monoclinic ordered In$_{0.4}$Ga$_{0.4}$Al$_{0.2}$P (space group Cm), neutral phosphorus monovacancy (next to 2 Ga and 2 In), 30-atom cell, from the pure elements by DFT (LDA) (remark: doubtful: it includes the strain energy of another functional's geometry) -> formation energy 2.95 eV
A-type gadolinium sesquioxide, (0001) slab, 5.8 Å film by rigid-ion Morse (force field) -> surface energy 0.55 J/m2